DFT results

According to r2SCAN, the point defect Mn_{Ni} in CuNiTi4 (space group P4/mmm, no. 123) (1 in 4) has a density of states within about 0.4 eV of the Fermi level of 0.771 states/eV per atom.
According to HISS, Hf substituting for Ta (next to 8 Ta) in Ta7Mo5 (space group Cmmm) (1 in 14) has a density of states within about 0.4 eV of the Fermi level of 0.682 states/eV per atom.
At the r2SCAN level, the neutral point defect Pt_{Mg} in Pt6TiMg (space group P4/mmm, no. 123) (32-atom cell) shows a density of states within about 0.4 eV of the Fermi level of 0.704 states/eV per atom.
According to r2SCAN, the neutral point defect O_{i} in Bi2FeBa3O9 (space group P-3m1, no. 164) (30-atom cell) has a density of states within about 0.4 eV of the Fermi level of 0.084 states/eV per atom, a spin polarisation near the Fermi level of -13.23 %, a net spin moment of the cell of 8.801 μB and a largest spin moment on one atom of 3.813 μB.
According to EV93, the neutral point defect Mn_{Yb} in spinel MnYb2Se4 (28-atom cell) (remark: 4f moments left out) has a density of states within about 0.4 eV of the Fermi level of 0.100 states/eV per atom, a spin polarisation near the Fermi level of 97.47 %, a net spin moment of the cell of 24 μB and a largest spin moment on one atom of 4.251 μB.
At the r2SCAN level, In substituting for Sn (4-fold site) in LaAg2Sn2 (space group P4/nmm) (12.5% In) shows a density of states within about 0.4 eV of the Fermi level of 0.387 states/eV per atom.
At the r2SCAN level, the neutral point defect V_{Nb} (site 1 of 2) in WNb2TaP4 (space group Pmm2, no. 25) (32-atom cell) (remark: doubtful: the average over energy may be far from the value at the Fermi level itself, and can even change the other way) shows a density of states within about 0.4 eV of the Fermi level of 0.326 states/eV per atom.
According to r2SCAN, Bi2La3S (space group P-3m1, no. 164) has a density of states within about 0.4 eV of the Fermi level of 0.355 states/eV per atom.
At the r2SCAN level, the point defect Si_{Ge} in CuGdGe (space group P63/mmc, no. 194) (1 in 8) shows a density of states within about 0.4 eV of the Fermi level of 0.297 states/eV per atom, a spin polarisation near the Fermi level of 44.91 %, a net spin moment of the cell of 56.58 μB and a largest spin moment on one atom of 6.818 μB.
According to r2SCAN, Au substituting for Ag (site 2 of 5) in SrLaAg10 (space group Pmmm) (1 in 20) has a density of states within about 0.4 eV of the Fermi level of 0.476 states/eV per atom.
According to PBEsol, Rh8PbGe5Si2 (space group P1) (close pair) has a density of states within about 0.4 eV of the Fermi level of 0.417 states/eV per atom.
At the HSE06 level, Cl substituting for F in PdNF (space group P-1) (1 in 12) shows a density of states within about 0.4 eV of the Fermi level of 0.127 states/eV per atom.
According to r2SCAN, a neutral Cu-on-Au antisite (next to 4 Au and 8 Cu) in Au3Cu5 (space group Cmmm) (32-atom cell) has a density of states within about 0.4 eV of the Fermi level of 0.271 states/eV per atom.
According to PBEsol, CrMoNbTa (space group F-43m, no. 216) has a density of states within about 0.4 eV of the Fermi level of 0.894 states/eV per atom.
At the r2SCAN level, Al5Cr3V (space group Imm2, no. 44) (remark: doubtful) shows a density of states within about 0.4 eV of the Fermi level of 0.515 states/eV per atom, a spin polarisation near the Fermi level of 13.24 %, a shear modulus (Hill average) of 73.89 GPa, a Young's modulus (Hill average) of 176.9 GPa, a highest zone-centre vibration of the computed cell of 353.2 cm⁻¹ and a largest spin moment on one atom of 3.102 μB.
At the r2SCAN level, the point defect Si_{Al} (next to 6 Al, 2 Cu and 6 Ru) in Al6CuRu5 (space group C2/m, no. 12) (1 in 12) shows a density of states within about 0.4 eV of the Fermi level of 0.385 states/eV per atom.
At the PBEsol level, In5Ga3Te8 (space group I4/mmm) shows a density of states within about 0.4 eV of the Fermi level of 0.398 states/eV per atom.
According to r2SCAN, the point defect Ba_{Sr} in AlZn7Sr2 (space group C222, no. 21) (1 in 6) has a density of states within about 0.4 eV of the Fermi level of 0.451 states/eV per atom.
At the HSE06 level, the point defect Al_{Zn} (4-fold site) in Zn8Cu3Sr3 (space group Immm, no. 71) (12.5% Al) shows a density of states within about 0.4 eV of the Fermi level of 0.348 states/eV per atom.
According to r2SCAN, the point defect Re_{W} in δ-WN (1 in 18) has a density of states within about 0.4 eV of the Fermi level of 0.412 states/eV per atom.
At the r2SCAN level, the neutral point defect V_{Ba} in Ti5Ba2O9 (space group P4/mmm, no. 123) (32-atom cell) shows a density of states within about 0.4 eV of the Fermi level of 0.345 states/eV per atom.
At the r²SCAN+SOC level, a neutral H interstitial in Zr7C2N5 (space group P-1) (28-atom cell) shows a density of states within about 0.4 eV of the Fermi level of 0.280 states/eV per atom.
According to HSEsol, the point defect Bi_{Sb} in Y4SiSb2 (space group I-42d, no. 122) (1 in 8) has a density of states within about 0.4 eV of the Fermi level of 0.689 states/eV per atom.
According to r2SCAN, Al5S8 (space group F-43m, no. 216) has a density of states within about 0.4 eV of the Fermi level of 0.406 states/eV per atom.